Crystal & Symmetry & System & Theory & Remark & Result & expt. \\
\hline
HfZrTa2Si2 & I4mm & - & HSE06 & - & mean density of states in a window of roughly ±0.2 eV centred on E$_{F}$ 0.325 states/eV per atom; G$_{VRH}$ 80.85 GPa; E$_{VRH}$ 209.5 GPa; elastic modulus C$_{11}$ 224.3 GPa; elastic modulus C$_{12}$ 186.1 GPa; elastic modulus C$_{13}$ 90.05 GPa & - \\
Mg3Hf2TiIr3Ga3 & Imm2 & +1.2% biaxial strain in the (001) plane & HSE06 & - & calculated band gap 1.47 eV & - \\
Cd$_{3}$SeSn$_{2}$Te$_{4}$ & I4mm, #107 & - & optB88-vdW & doubtful: it includes the strain energy of another functional's geometry & ΔH$_{f}$ -0.32 eV atom⁻¹ & - \\
AgRhTi & C2/c, #15 & - & PET-OMat-S (machine-learned potential) & - & G$_{VRH}$ 30.88 GPa; E$_{VRH}$ 86.79 GPa; isotropic Poisson ratio (VRH) 0.405; longitudinal acoustic velocity (polycrystalline average) 4.632 km/s; v$_{t}$ (polycrystal) 1.848 km/s; Debye temperature from elastic constants 248.2 K & - \\
AlAu$_{2}$ & P6$_{3}$/mmc, #194 & - & LDA & - & ΔH$_{f}$ -0.28 eV atom⁻¹ & AlAu2 (phase not stated): formation enthalpy = -25 kcal/mol, or -0.361 eV/atom (298 K) \\
c-Zr3N4 & I-43d & - & PBEsol & without LO-TO splitting & highest-frequency Γ mode without LO–TO splitting 651 cm⁻¹ & - \\
Cl$_{6}$InSeTl & I$\bar{4}$, #82 & -0.8% uniaxial strain along [001] & PBEsol & - & ε$_{∞}$ (isotropic average) 5.151; orientationally averaged refractive index in the long-wavelength limit 2.269 & - \\
GaInO$_{6}$Sc$_{2}$ & P$\bar{3}$m1, #164 & - & PBEsol & - & CBM effective mass 0.29 m₀ & - \\
GdGa3O6 & R3 & - & r²SCAN & doubtful & harmonic average of the effective mass of holes over crystal directions 2.972 m₀ & - \\
Au$_{2}$GaY$_{2}$ & Cmmm, #65 & - & r²SCAN+rVV10 & - & mean density of states in a window of roughly ±0.2 eV centred on E$_{F}$ 0.510 states/eV per atom & - \\
Zn2CdHgS4 & P-42m & - & r²SCAN & - & V/N 22.4 Å3/atom & - \\
CaF$_{6}$VZn & P312, #149 & - & PBEsol & - & net magnetization 0.33 μ_B/atom & - \\